Computed values

According to LAK, TaMoS₄ (No. 187) (remark: doubtful: it includes the strain energy of another functional's geometry) has a formation energy from the elements of -1.03 eV atom⁻¹.
According to rev-vdW-DF2, Sn₂PtS₂Se₄ (No. 156) has a formation energy from the elements of -0.38 eV atom⁻¹.
At the rev-vdW-DF2 level, SnZnTe₂ (No. 160) shows a formation energy from the elements of -0.25 eV atom⁻¹.
According to PBEsol, Sc₂Os₂O₇ (No. 227) (remark: doubtful) has a formation energy from the elements of -2.05 eV atom⁻¹.
According to PBE, MgZn₂O₃ (No. 9) has a formation energy from the elements of -1.84 eV atom⁻¹.
According to PBEsol, Sr₂TiVTe₆ (No. 164) has a formation energy from the elements of -0.81 eV atom⁻¹.
According to PBEsol, Pb3Zr2SnO9 (Pm) has a formation energy from the elements of -2.21 eV atom⁻¹.
According to PBE, BaSrPb₂O₆ (No. 65) has a formation energy from the elements of -1.66 eV atom⁻¹.